{"compound": "MoNi", "space_group": "Pmma", "method": "PBEsol", "net magnetic moment μ [μB per atom]": 0.00}
{"compound": "Be2SnGeP4", "space_group": "I-42m", "method": "r²SCAN", "net magnetic moment μ [μB per atom]": 0.00}
{"compound": "trigonal Zr3WS8", "space_group": "P312", "method": "r²SCAN+rVV10", "net magnetic moment μ [μB per atom]": 0.00}
{"compound": "monoclinic ThSn2O6", "space_group": "C2/m", "method": "HSE06", "net magnetic moment μ [μB per atom]": 0.00}
{"compound": "SrPb4Te5", "space_group": "I4/mmm", "method": "r²SCAN+rVV10", "net magnetic moment μ [μB per atom]": 0.00}
{"compound": "hexagonal Y5Si3B", "space_group": "P63/mcm", "method": "r²SCAN", "net magnetic moment μ [μB per atom]": 0.00}
{"compound": "hexagonal Sr2AuSi3", "space_group": "P6/mmm", "method": "revTPSS", "net magnetic moment μ [μB per atom]": 0.00}
{"compound": "Cu2Ti2GeO8", "space_group": "C2/m", "method": "r²SCAN+U", "net magnetic moment μ [μB per atom]": 0.00}
{"compound": "monoclinic Fe5TiO9", "space_group": "Cc", "method": "r²SCAN", "net magnetic moment μ [μB per atom]": 0.00}
{"compound": "BaHgGeTe4", "space_group": "Ama2", "method": "r²SCAN", "net magnetic moment μ [μB per atom]": 0.00}
{"compound": "cubic Ho2ReH6", "space_group": "Fm-3m", "method": "r²SCAN", "remark": "4f moments left out", "net magnetic moment μ [μB per atom]": 0.00}
{"compound": "rhombohedral MgSeS", "space_group": "R3m", "method": "HSE06+D3", "net magnetic moment μ [μB per atom]": 0.00}
{"compound": "hexagonal Cs3Ag", "space_group": "P63/mcm", "method": "r²SCAN", "net magnetic moment μ [μB per atom]": 0.00}
{"compound": "tetragonal Mg4CuAg3Sb4", "space_group": "I-4m2", "method": "r²SCANh", "net magnetic moment μ [μB per atom]": 0.00}
{"compound": "LaTe", "space_group": "P-6m2", "method": "r²SCAN", "remark": "the magnetic order is undecided", "net magnetic moment μ [μB per atom]": 0.45}
{"compound": "rhombohedral Pt2Te3", "space_group": "R-3m", "method": "r²SCAN+D4", "net magnetic moment μ [μB per atom]": 0.00}
{"compound": "tetragonal Zn5GeAs2S4", "space_group": "P-4m2", "method": "r²SCAN", "net magnetic moment μ [μB per atom]": 0.00}
{"compound": "rhombohedral Ga2SeS", "space_group": "R3m", "method": "r²SCAN", "net magnetic moment μ [μB per atom]": 0.00}
{"compound": "NaCuO2", "space_group": "C2/m", "method": "r²SCAN+U", "net magnetic moment μ [μB per atom]": 0.00}
{"compound": "tetragonal NaLiZnGeSe4", "space_group": "I-4", "method": "r²SCAN+rVV10", "net magnetic moment μ [μB per atom]": 0.00}
{"compound": "KNaSb2Se2S2", "space_group": "P1", "method": "r²SCAN+rVV10", "net magnetic moment μ [μB per atom]": 0.00}
{"compound": "cubic Ca7LuPd8", "space_group": "Pm-3m", "method": "r²SCAN", "net magnetic moment μ [μB per atom]": 0.00}
{"compound": "hexagonal BaAg2", "space_group": "P6/mmm", "method": "r²SCAN", "net magnetic moment μ [μB per atom]": 0.00}
{"compound": "monoclinic B4ON3F", "space_group": "Cm", "method": "r²SCAN+rVV10", "net magnetic moment μ [μB per atom]": 0.00}